Simulation summary

ZnPt₂Sc (#139), neutral platinum-on-zinc antisite (Pt_Zn), 32-atom supercell, referenced to the pure elements / HSE06 (remark: doubtful: it includes the strain energy of another functional's geometry) / ΔEf: -0.3 eV
Al₃AuLa₃Si₂ (#157), neutral lanthanum-on-aluminum antisite (La_Al), 27-atom supercell, referenced to the pure elements / PET-OMAD-S (machine-learned potential) / ΔEf: 0.4 eV
Pt₂Nb₃Ta₃ (#155), neutral platinum-on-niobium antisite (Pt_Nb), 32-atom supercell, referenced to the pure elements / r²SCAN+SOC (remark: doubtful: it includes the strain energy of another functional's geometry) / ΔEf: -0.4 eV
RbNaIrF6 (P312), neutral Li interstitial, 27-atom cell, from the pure elements / LDA (remark: doubtful: it includes the strain energy of another functional's geometry) / ΔEf: -3.9 eV
RuMgAs (#189), neutral missing arsenic atom (v_As) (next to 3 Mg and 6 Ru), 54-atom supercell, referenced to the pure elements / r2SCAN / ΔEf: 3.0 eV
Mn₃ZnO₇ (#148), neutral missing oxygen atom (v_O) (next to 3 Mn), 44-atom supercell, referenced to the pure elements / r2SCAN (remark: not the ground state) / ΔEf: 3.8 eV
AlInCaF₆ (#149), neutral copper at an interstitial site (Cuᵢ), 27-atom supercell, referenced to the pure elements / HSE06 / ΔEf: 2.7 eV
Cd₃Pb₄SeTe₆ (#2), neutral tellurium-on-lead antisite (Te_Pb) (next to 1 Se and 5 Te), 28-atom supercell, referenced to the pure elements / PET-OMAD-S (machine-learned potential) / ΔEf: 1.1 eV
AuIr₃Ca₂Ge₄ (#115), neutral gold-on-germanium antisite (Au_Ge) (site 2 of 3), 30-atom supercell, referenced to the pure elements / MACE-MPA-0 (machine-learned potential) / ΔEf: 1.2 eV
Ta₂NbTi₂C₅ (#166), neutral missing tantalum atom (v_Ta), 40-atom supercell, referenced to the pure elements / r2SCAN / ΔEf: 5.7 eV
Ge2SSe, neutral Ge-on-Se antisite in a sheet, 32-atom cell, from the pure elements / PET-OMAD-S (machine-learned potential) / ΔEf: 1.9 eV
AlIn₅Sb₆ (#156), neutral lithium at an interstitial site (Liᵢ), 36-atom supercell, referenced to the pure elements / r²SCAN+rVV10 (remark: doubtful) / ΔEf: -0.1 eV
AlGa₃In₂As₆ (#25), neutral indium-on-gallium antisite (In_Ga) (site 2 of 2), 48-atom supercell, referenced to the pure elements / LDA (remark: doubtful: it includes the strain energy of another functional's geometry) / ΔEf: 0.1 eV
Ti₃Ta₅C₈ (#21), neutral titanium-on-tantalum antisite (Ti_Ta) (site 2 of 4), 32-atom supercell, referenced to the pure elements / r²SCAN+SOC (remark: doubtful: it includes the strain energy of another functional's geometry) / ΔEf: -0.7 eV
HfTa5C6 (P4/mmm), neutral C vacancy (site 4 of 4), 48-atom cell, from the pure elements / r²SCAN+SOC (remark: doubtful: it includes the strain energy of another functional's geometry) / ΔEf: 0.7 eV
CaPd2Zn2 (I4/mmm), neutral Zn vacancy (4-fold site), 30-atom cell, from the pure elements / r2SCAN / ΔEf: 1.2 eV